Simulation summary

Compound & Space group & Case & Functional & Remark & Result \\
\hline
AlBNAs & R3m & -3% biaxial strain in the (11-20) plane & PBEsol on HSE06 bands + SOC & doubtful & direction-averaged hole drift mobility at 300 K 305.2 cm² V⁻¹ s⁻¹; 300 K average hole mobility in the plane of the applied strain 290.0 cm² V⁻¹ s⁻¹; mobility of holes along the normal to the strained plane at T = 300 K 335.6 cm² V⁻¹ s⁻¹ \\
Pd$_{8}$Te & I4/mmm, #139 & - & PET-OMat-S (machine-learned potential) & without LO-TO splitting & ω$_{max}$(Γ) 178 cm-1 \\
Be2Hg2STe3 & Pmm2 & - & HSE12s & - & computed energy band gap 1.0 eV \\
ordered ZnSe$_{0.5}$Te$_{0.5}$ & I-42d, #122 & - & PBEsol & doubtful & direction-averaged optical dielectric constant 8.352; direction-averaged lattice contribution to the thermal conductivity at 300 K 10.73 W/(m·K); 300 K lattice thermal conductivity (LTC) transverse to the c axis 10.73 W/(m·K); lattice contribution to the c-axis thermal conductivity at 300 K 10.74 W/(m·K); Tr(κ$_{L}$)/3 at 300 K with zero isotopic mass variance 11.12 W/(m·K); mean long-wavelength refractive index 2.890 \\
PbBaSO$_{6}$ & P312, #149 & constrained to the RaPbSO$_{6}$ lattice & HSE06 & - & mean nearest-neighbor separation 1.855 Å; average Ba-site bond length (6 nearest neighbors) 2.747 Å \\
CoCu$_{2}$Ru$_{2}$ & Immm, #71 & constrained to the Ru$_{2}$Rh$_{2}$Co lattice & HSE06 & - & N(E) within ~0.2 eV of E$_{F}$ 0.324 states/eV per atom; spin polarization near the Fermi level -11.13 %; largest on-site spin moment 2.260 μB \\
GaAl$_{2}$Ag$_{3}$Sc$_{3}$Li$_{3}$ & Imm2, #44 & - & PBEsol & without LO-TO splitting & ω$_{max}$(Γ) 400 cm-1 \\
Zn$_{3}$PbSe$_{3}$Te & Pmm2, #25 & - & HSE06 & - & min. optical phonon freq. at Γ (imag. as negative) 16.27 cm-1 \\
Ga4Te5S & Cm & - & PBEsol & - & CBM effective mass 0.28 mₑ \\
Ba4CaSe5 & I4/mmm & - & PET-OMat-S+D3(BJ) (machine-learned potential) & - & volume 34 Å3/atom \\
L12 Cu$_{3}$Fe & Pm-3m, #221 & - & HSE12 & not the ground state & computed energy band gap 0.0 eV \\
HfSnSi$_{2}$O$_{7}$ & C2, #5 & - & r²SCAN & - & volume 13 Å3/atom \\